{"compound": "InGaZnO4 quenched into the amorphous state at 3 K ps⁻¹", "system": "O atom (of a hydroxyl; neighbours Ga at 1.94 Å (which has 6 O), Ga at 2.07 Å (5 O), Zn at 2.50 Å (5 O); H at 0.972 Å; 0.97 Å from the defect) at interstitial H (charge -1; as a hydroxyl; nearest metals Ga at 2.4 Å, Ga at 2.5 Å, Zn at 2.5 Å, Ga at 2.6 Å and In at 2.7 Å)", "method": "HSE06 on r2SCAN geometries", "remark": "such values missed their lab check; a learned potential made the glass; metals trap two of the electrons, and in HSE06 such forms are almost never as stable as charge +1; includes a lasting rearrangement of the glass", "¹⁷O quadrupolar coupling constant C_Q [MHz]": -6.28, "electric-field-gradient (EFG) asymmetry η": 0.60}